Calculated properties

| crystal | symmetry | system | theory | remark | nH(295 K) from the magnitude of the mean Hall coefficient [×10²² cm⁻³] | ratio of Hall mobility to mean free path (in nm) at 295 K [cm2/V·s] |
|---|---|---|---|---|---|---|
| Na1 S2 Sn1 | R-3m | r2SCAN structure | LAK + Boltzmann transport with a constant mean free path | the same calculation in r2SCAN missed its lab check; the lattice has imaginary phonons at 295 K in one or more functionals; so anisotropic that a polycrystal's value can lie far from the mean | 7.86 | 0.376 |
| Ga1 Ni2 V1 | Fm-3m | r2SCAN structure | LAK + Boltzmann transport with a constant mean free path | the same calculation in r2SCAN missed its lab check; the lattice has imaginary phonons at 295 K in one or more functionals | 2.43 | 2.32 |
| Ga3 Re1 | P42/mnm | r2SCAN structure | LAK + Boltzmann transport with a constant mean free path | the same calculation in r2SCAN missed its lab check | 1.83 | 1.08 |
| Mo1 P4 | C2/c | r2SCAN structure, axes a < c < b | PBEsol + Boltzmann transport with a constant mean free path | the same calculation in r2SCAN missed its lab check | 0.256 | 2.15 |